Computed values

In3GaAs4 (P-43m) / GGA-PBE (remark: doubtful: the k-mesh, or the interpolation on it, may be too coarse) / Voigt–Reuss–Hill shear modulus 20.86 GPa / Young's modulus (Voigt–Reuss–Hill average) 55.07 GPa / elastic modulus C11 71.10 GPa / elastic modulus C12 41.01 GPa / elastic modulus C44 25.96 GPa / Poisson's ratio (Hill) 0.320
MoSi₄V₂Zr (No. 25), on the lattice of HfZrV2Si4 / TPSS / density of states within about 0.2 eV of the Fermi energy 0.720 states/eV per atom
YCu4Al8 (I4/mmm) / r²SCAN / calculated band gap 0.0 eV
Al₂BiO₆Sc (No. 146) / MACE-MPA-0 (machine-learned potential) (remark: without LO-TO splitting) / highest-frequency Γ mode without LO–TO splitting 705 cm⁻¹
HfZrO4 (Pc) / GGA-PBE / ΔH_f -3.5 eV per atom
ordered Ge₀.₇₅Si₀.₂₅O₂ (No. 65) / PET-OMat-S (machine-learned potential) / volume per atom 9 Å^3/atom
Nb2CO2, sheet / PBE+SOC / E_vac − E_F 5.7 eV
orthorhombic PtSi, +2% biaxial strain in the (001) plane / PET-OMAD-S (machine-learned potential) / strain energy 9.748 meV atom⁻¹ / mean in-plane stress σ_∥ (positive = tensile) 5.052 GPa